compound & space group & functional & net spin moment [μB/atom] \\
\hline
C40 VSi2 & P6422 & PBEsol & 0.00 \\
triclinic iron(III) titanate (Fe$_2$TiO$_5$) & P$\bar{1}$ & r2SCAN & 0.00 \\